{"formula": "SiO₂/Si(110)", "case": "O atom (bonded to 2 Si at 1.64 to 1.67 Å with an angle of 120°; 1.5 Å from the defect's centre; 0.2 Å into the Si from the interface) at a Si vacancy (charge -1; spin moment 1 μB; 1.0 Å into the Si from the interface) in a stack", "xc": "HSE06 ΔSCF", "remark": "atoms' shifts narrowly missed their lab check; one small model of the interface; the mean of any spin-split line; includes this model's interface dipole", "O 1s XPS peak shift toward higher binding energy from the average position inside the amorphous SiO₂ before the defect is introduced [eV]": -1.42}